Simulation summary

PBEsol predicts that Ir self-diffusion in bulk fcc Ir (remark: the same calculation in r2SCAN missed its lab check) has an energy of formation of an Ir vacancy of 1.91 eV and an Ir self-interstitial atom formation energy of 9.79 eV.